Simulation summary

Q: What does PBEsol give for KRbHgTe (F-43m)?
A: The bulk modulus B_0 is 16 GPa.